DFT results

We ran r²SCAN on the (110) surface of Na2Ba2YB3N6 (Fmmm) and found that its surface energy per unit area is 0.88 J/m2.
When Ca8PbCu7F32 (Cmmm) is calculated with HSE06 (remark: the magnetic order is undecided), the maximum local moment m_max is 0.82 μ_B, the magnetisation μ0M is 0.02 T and the energy advantage of parallel spin alignment over the best alternative arrangement is 0.0 meV per magnetic atom.
We ran r²SCAN on Sc8Hf2N9 (R-3m, No. 166) and found that its D_calc is 6.13 g/cc, its formation energy ΔEcp relative to the most competing phases is 28 meV atom⁻¹, its cohesive energy of the solid is 6.69 eV/atom and its DOS at EF is 0.13 per eV per atom.
We ran r²SCAN on In5Ga3N8 (P-4) and found that its formation energy from the elements is -0.27 eV/atom.
When a ZnTiN2(001) slab (P21, No. 4) is calculated with r2SCAN+rVV10, the surface energy per unit area is 1.83 J/m2.
We ran r²SCAN on Cs8Zn11GeS16 (P1, No. 1) (non-spin-polarized) and found that its formation energy from the elements is -1.11 eV/atom.
When a KBe6I13(4-3-11) slab (R-3, No. 148) is calculated with r2SCAN+rVV10, the energy of adsorption of CO using the density functional chosen for this attempt is -0.93 eV and the CO bond distance in the adsorbed state is 1.123 Å.
When Mg4MnTaN6 (C2/m) is calculated with r²SCAN, the shear modulus of elasticity is 135 GPa and the Young's modulus is 326 GPa.
We ran PBEsol on TiV2B4 (Immm) and found that its B0 is 280 GPa.
When Sr2Gd5Sb3Te4 (I4/mmm) is calculated with r²SCAN, the total magnetic moment per atom is 0.00 μB per atom.
When La3BiO7 (Cmcm, No. 63) is calculated with r²SCAN, the formation energy from the elements is -2.93 eV/atom.
We ran r2SCAN+rVV10 on Zn4Sb2Te3 (P2221) and found that its B0 is 48 GPa.
When a SrCu15ZnGa8Al7Te32(110) slab (P1, No. 1) is calculated with r²SCAN, the surface energy per unit area is 0.35 J/m2.
We ran r2SCAN+rVV10 on Cs3Bi2Ta3O12 (C2/m, No. 12) and found that its shear modulus of elasticity is 26 GPa and its Young's modulus is 67 GPa.
We ran r²SCAN on SrLa3Al4O12 (P4/mmm, No. 123) and found that its B0 is 201 GPa.
When CaF2 (fluorite, Fm-3m) is measured, the surface energy is 0.45 J/m² (controlled cleavage). We ran r2SCAN+rVV10 on CaF2 (P-62m, No. 189) and found that its area-weighted mean surface energy from the Wulff construction is 0.90 J/m2, its dominant facet family's share of the equilibrium crystal shape (ECS) area is 38 %, its flatness of the Wulff polyhedron is 1, its elongation ratio of the Wulff shape is 1.06, its Wulff crystal sphericity is 0.95 and its 5 nm particle formation energy is -4.172 eV/atom.